First-principles data

Formula; Symmetry; Theory; Frequency of the lowest Γ-point optical mode (negative values denote imaginary frequencies) [cm^-1]
YCuZn; Cmcm; PET-OMAD-S (machine-learned potential); 90.83